We ran r2SCAN+rVV10 on PdY2BaSe4 [Cmcm, no. 63] and found that its energy separation ΔE to the next valence band is 0.08 eV.
We ran r²SCAN on ordered Ge0.5Si0.5O2 [I-4, no. 82] and found that its energy separation ΔE to the next valence band is 0.00 eV.